When I-42d CdSiAs2(110) on P21/c NdS2(100) is calculated with r2SCAN+rVV10 with HSE06 band edges (remark: 4f levels left out), the valence offset (film less substrate) is 0.857 eV and the conduction offset (film less substrate) is 1.29 eV.